Calculated properties

Formula & System & Functional & Remark & Energy relative to the most stable structure found for this film [meV per cation] \\
\hline
slab model of the orthorhombic Pca21 Hf0.5Zr0.5O2 (010) surface (free-standing, 2 cation layers) & c-axis polarization, plane-by-plane Hf/Zr alternation, top and bottom each with 2 × (2 F in place of one O) per 27 Å² cell & r2SCAN+rVV10 & not checked against measurements; it may have no barrier to the lower form; only metastable & 456 \\